DFT results

- hexagonal La2O3 (P-3m1), Hf on La's site next to a vacancy of O, charge -3, spin 1, on the O site with 4 La at a mean 2.39 Å, about Cs symmetry, nucleus: La with 6 O at 2.40 to 3.03 Å, 3.69 Å from the atom with the most spin, mean of 2 alike: PBEsol on HSE06 geometries (remark: hardly checked against measurements for such a metal; the ground state is unsure; the orbital term is left out, and may be large; the isotropic part lacks core polarization) ¹³⁹La isotropic hyperfine coupling constant 75.7 MHz, axial component T of the ¹³⁹La A-tensor (A∥ = a_iso + 2T) 9.00 MHz